Calculated properties

| compound | system | theory | remark | result |
|---|---|---|---|---|
| isolated Cs⁰–Pt⁰ atom pair | lowest-lying state found, measured from the free-atom dissociation limit | scalar-relativistic r2SCAN | not checked against measurements | E_int at R = 0.4 Å 8996.8 eV; E_int at R = 0.45 Å 6282.3 eV; E_int at R = 0.5 Å 4543.2 eV; E_int at R = 0.6 Å 2533.8 eV; E_int at R = 0.7 Å 1463.0 eV; E_int at R = 0.8 Å 879.7 eV |
| isolated Sr⁰–Cd⁰ atom pair | lowest-lying state found, measured from the free-atom dissociation limit | scalar-relativistic ωB97M-V | not checked against measurements | E_int at R = 0.7 Å 919.9 eV; E_int at R = 0.8 Å 557.3 eV; E_int at R = 0.9 Å 340.0 eV; E_int at R = 1 Å 213.9 eV; E_int at R = 1.1 Å 139.2 eV; E_int at R = 1.2 Å 93.12 eV |
| free pair of neutral gallium atoms | lowest-lying state found, measured from the free-atom dissociation limit | scalar-relativistic LDA | not checked against measurements | E_int at R = 2 Å -1.180 eV; E_int at R = 2.2 Å -1.829 eV |
| an isolated pair of neutral Na and Zr atoms | lowest electronic state found, relative to the separate atoms | scalar-relativistic ωB97M-V | not checked against measurements | E_int at R = 0.5 Å 911.3 eV; E_int at R = 0.6 Å 512.4 eV; E_int at R = 0.7 Å 297.9 eV; E_int at R = 0.8 Å 184.3 eV; E_int at R = 0.9 Å 120.9 eV; E_int at R = 1 Å 82.51 eV |
| isolated B⁰–Lu⁰ atom pair | lowest-lying state found, measured from the free-atom dissociation limit | scalar-relativistic PBE0 | not checked against measurements | E_int at R = 0.45 Å 761.5 eV; E_int at R = 0.5 Å 553.0 eV; E_int at R = 0.6 Å 310.1 eV; E_int at R = 0.7 Å 182.5 eV; E_int at R = 0.8 Å 108.7 eV; E_int at R = 0.9 Å 64.74 eV |
| isolated S⁰–Sc⁰ atom pair | lowest-lying state found, measured from the free-atom dissociation limit | scalar-relativistic r2SCAN | not checked against measurements | E_int at R = 1 Å 74.23 eV; E_int at R = 1.1 Å 47.00 eV; E_int at R = 1.2 Å 30.44 eV; E_int at R = 1.3 Å 19.49 eV; E_int at R = 1.4 Å 11.33 eV; E_int at R = 1.5 Å 5.386 eV |
| isolated N⁰–Hf⁰ atom pair | lowest-lying state found, measured from the free-atom dissociation limit | scalar-relativistic PBE0 | not checked against measurements; lacks spin-orbit coupling, which matters here | E_int at R = 1.4 Å -1.763 eV; E_int at R = 1.5 Å -4.127 eV |
| an isolated pair of neutral Cu and Cd atoms | lowest electronic state found, relative to the separate atoms | scalar-relativistic ωB97M-V | not checked against measurements | E_int at R = 0.3 Å 8713.3 eV; E_int at R = 0.35 Å 5850.9 eV; E_int at R = 0.4 Å 4072.2 eV; E_int at R = 0.45 Å 2938.9 eV; E_int at R = 0.5 Å 2114.1 eV; E_int at R = 0.6 Å 1110.9 eV |